Calculated properties

free-standing (110) film of 8 cation layers cut from zinc blende (F-43m) ZnO, pristine surface, indexed using lattice parameters 4.5, 4.5 and 4.5 Å by r2SCAN+rVV10 (remark: not checked against measurements) → surface stress along the 3.21 Å cell edge (tensile positive) -1.48 N/m, surface stress component perpendicular to the 3.21 Å axis (positive in tension) -0.09 N/m, unsigned shear surface stress along the cell's 3.21 Å side 0.00 N/m